{"compound": "reaction RhF(OH)(g) + e⁻ → Rh(OH)⁺(g) + F⁻(g) + e⁻", "method": "B2GP-PLYP-D3(BJ)//ωB97X-D3(BJ)", "remark": "not checked against measurements; a ground state's spin is unsure", "thermochemical threshold at 0 K [eV]": 9.38}
{"compound": "amorphous SiO2 bearing 4.1 OH groups per square nanometer", "system": "N atom (in a molecule with no bond to the surface; bonded to H, C and Si; accepting an H bond from O) of intact adsorbed SiH2(NHtBu)2, areal coverage of 0.69 per square nanometer", "method": "PBEsol ΔSCF on r2SCAN+rVV10 geometries", "remark": "its lab check passed, but had no case like this; one small patch, and a learned potential made the glass; the surface is metastable, as it has a lower form", "N 1s core-electron binding energy (CEBE) from the adsorbate-free substrate's vacuum level on a scale anchored to one measured line [eV]": 404.04}
{"compound": "BCl* → B* + Cl* on Ir(111)", "method": "harmonic transition-state theory on r2SCAN+rVV10//rev-vdW-DF2", "remark": "the same calculation in rev-vdW-DF2 missed its lab check on barriers", "log10(k1/s⁻¹), forward step, T = 200 °C": -0.3, "log10(k1/s⁻¹), forward step, T = 300 °C": 1.9, "log10(k1/s⁻¹), forward step, T = 400 °C": 3.5, "log10 of the reverse rate constant in s⁻¹ at 300 °C, per site at unit coverages": 6.3}
{"compound": "the reaction CCHCHCHCH(C)O* → CCHCCHCH(C)O* + H* on Ru(10-15)", "method": "harmonic transition-state theory on rev-vdW-DF2", "remark": "this method missed its lab check on barriers", "log10(k1/s⁻¹), forward step, T = 200 °C": 1.8, "log10(k1/s⁻¹), forward step, T = 300 °C": 3.8, "log10(k1/s⁻¹), forward step, T = 400 °C": 5.3, "log10 of the reverse rate constant in s⁻¹ at 300 °C, per site at unit coverages": 6.4}